Computed values

DFT-HSE06 run on baddeleyite (ZrO2), Fe-for-Zr substitution (Fe_Zr), charge -1, spin 5/2, about C1 symmetry, nucleus: Zr with 7 O at 2.03 to 2.31 Å, 3.83 Å from the atom with the most spin (remark: hardly checked against measurements for such a metal; the isotropic part lacks core polarization) finished: Zr-91 spin-dipolar hyperfine constant A_dip (A∥ = A_iso + 2A_dip) = -0.42 MHz
DFT-HSE06 run on HfZrO4 (Pc), hafnium–oxygen divacancy (V_Hf–V_O), polar orthorhombic phase, Hf and Zr in alternate (001) planes, charge -3, spin 1/2, on the O site with 2 Hf and 1 Zr at a mean 2.11 Å, about C1 symmetry, nucleus: Zr with 7 O at 2.04 to 2.28 Å, 3.55 Å from the atom with the most spin (remark: hardly checked against measurements for such a metal; the orbital term is left out, and may be large; the isotropic part lacks core polarization) finished: Zr-91 spin-dipolar hyperfine constant A_dip (A∥ = A_iso + 2A_dip) = 0.73 MHz